DFT results

Formula, Symmetry, System, Theory, Remark, Result
amorphous SiO2 with 4.1 OH per nm², -, "band of the Si-O stretch of OH bonded to Si (the higher in wavenumber of 2 such; one mode per cell) at the reacting site before the step O-H* + O-HfBr3* → (O)2HfBr2* + HBr (earlier: HfBr4 binds at O-H and loses Br as HBr), 1.5 nm² cell", DFT (PBEsol), "not checked against measurements; one small patch, and a learned potential made the glass; rough, from few k-points", "infrared intensity per cell, sum of the two in-plane polarizations 280 km/mol"
fluorinated (001) surface of monoclinic HfO2 with a bridging F coverage of 7.6 nm⁻², -, "N atom (bonded to 3 H, and to Hf of the surface; donating an H bond to O) of intact adsorbed NH3, θ = 0.95 nm⁻²", r²SCAN ΔSCF on r²SCAN+rVV10 geometries, "not checked against measurements; one of several forms of this termination; the surface is metastable, as it has a lower form", "N 1s CLS relative to N coordinated to 3 H in an isolated NH3 molecule 0.75 eV; initial-state contribution to the N 1s core-level shift relative to N bonded to 3 H in gas-phase NH3 2.53 eV; N 1s BE shift due to final-state effects, referenced to N with 3 bonded H neighbors in NH3 vapor -1.78 eV"
4H-SiC, P63mc, "B on Si's site next to vanadium (V, which isn't a vacancy) on Si's site, 4H polytype, charge -1, spin 1/2, on the hexagonal site of Si and the quasi-cubic site of Si, about C1 symmetry, nucleus: C with 3 Si at 1.87 to 1.88 Å and 1 V at 2.02 Å, 2.02 Å from the atom with the most spin", PBEsol on HSE06 geometries, -, A_iso(¹³C) -15.7 MHz; dipolar ¹³C hyperfine coupling constant T (A∥ = a_iso + 2T) 0.83 MHz; site spin magnetisation (Voronoi-cell integration) 0.000 electrons
corundum (Al2O3), -, "complex formed by Hf on the Al site and an O vacancy defect, charge-state-specific ground-state geometry", hybrid DFT (HSE06), the spin is unsure; not checked against measurements, "ΔV_rel (q = -1, EF = EV) 9.9 Å^3; Ω_rel for q = -1 with EF at the conduction-band minimum 1.7 Å^3"